| Formula | Symmetry | Theory | Density ρ [g/cm^3] | Energy above the convex hull of competing phases [meV per atom] |
|---|---|---|---|---|
| Ba3V2O7 | I4/mmm | r2SCAN+U+rVV10 | 6.24 | 27 |